Q: What does r2SCAN give for a freestanding [2-1-10]-oriented nanowire, 0.92 nm in diameter, of TaN (P-6m2, hexagonal) (wire stoichiometry Ta9N9, 18 atoms in the 1D unit cell) (remark: magnetic here, unlike the bulk, perhaps spuriously; functionals differ widely on its moments)?
A: The maximum atomic magnetic moment is 0.60 μB, the minimum local magnetic moment (negative if antiparallel to the largest) is -0.08 μB and the net total of the atom-resolved magnetic moments (18-atom cell) is 0.94 μB.

Task: estimate the r2SCAN result for a freestanding [2-1-10]-oriented nanowire, 0.44 nm in diameter, of Os (P6_3/mmc, hexagonal) (3 atoms in one repeat length) (remark: magnetic here, unlike the bulk, perhaps spuriously; another spin state competes).
Answer: maximum atomic magnetic moment 0.73 μB, minimum local magnetic moment (negative if antiparallel to the largest) 0.64 μB and net total of the atom-resolved magnetic moments (3-atom cell) 2.01 μB

Q: What does RPBE on rescaled r2SCAN geometries give for a free-standing 0.7 nm thick (10-10) film of Ru (P63/mmc) (6 atomic layers, both faces Ru-terminated and cut 0.78 Å above the next layer) (remark: functionals differ widely on its moments)?
A: The maximum atomic magnetic moment is 0.10 μB, the minimum local magnetic moment (negative if antiparallel to the largest) is 0.01 μB and the net total of the atom-resolved magnetic moments (6-atom cell) is 0.26 μB.

Task: estimate the PBEsol on rescaled r2SCAN geometries result for a free-standing 0.99 nm diameter [100] nanowire of NbP (I41md) (16 atoms per repeat, as Nb8P8).
Answer: maximum atomic magnetic moment 0.40 μB, minimum local magnetic moment (negative if antiparallel to the largest) -0.04 μB and net total of the atom-resolved magnetic moments (16-atom cell) 0.47 μB

Q: What does PBEsol on rescaled r2SCAN geometries give for a freestanding [111]-oriented nanowire, 0.96 nm in diameter, of IrAl (Pm-3m, cubic) (wire stoichiometry Al14Ir14, 28 atoms in the 1D unit cell) (remark: functionals differ widely on its moments)?
A: The maximum atomic magnetic moment is 0.00 μB.

Task: estimate the PBEsol on rescaled r2SCAN geometries result for a free-standing (100) slab, 0.47 nm thick, of Mo (Im-3m, cubic) (thickness of 3 atomic planes).
Answer: maximum atomic magnetic moment 0.57 μB, minimum local magnetic moment (negative if antiparallel to the largest) -0.08 μB and net total of the atom-resolved magnetic moments (3-atom cell) 1.06 μB

Task: estimate the RPBE on rescaled r2SCAN geometries result for a free-standing (111) slab, 0.62 nm thick, of Cu (Fm-3m, cubic) (3-atomic-layer slab, ordered Cl adsorption on the top side at a coverage of 9 × 10¹⁴ atoms/cm²).
Answer: maximum atomic magnetic moment 0.00 μB

Q: What does r2SCAN give for decohesion at a (111) layer of beryllium atoms substituting for silicon in Si (Fd-3m, cubic) (Be areal density 1.95 nm⁻², i.e. 1 per 4 in-plane primitive cells, uncharged cell, interlayer spacing 2.36 Å at the cut)?
A: The largest magnetic moment on any atom after rigid separation by 1.4 Å is 0.18 μB, the largest magnetic moment on any atom after rigid separation by 2.2 Å is 0.24 μB and the maximum local magnetic moment at large rigid separation is 0.26 μB.